With PET-MAD (a learned potential), we obtain for O* on the Zr(0001)-supported Ti monolayer with +4% applied strain a O adsorption energy at 1/4 ML of -7.38 eV, a O adsorption energy from 1/4 to 1/2 ML of -7.09 eV, a O adsorption energy from 1/2 to 1 ML of -6.02 eV and a upright O vibration at 1/4 ML of 460 cm⁻¹.
Calculations on O* on the Ru(0001)-supported Al monolayer with -0.5% applied strain with PET-MAD (a learned potential) yield a O adsorption energy at 1/4 ML of -5.13 eV, a O adsorption energy from 1/4 to 1/2 ML of -5.14 eV, a O adsorption energy from 1/2 to 1 ML of -5.77 eV and a upright O vibration at 1/4 ML of 437 cm⁻¹.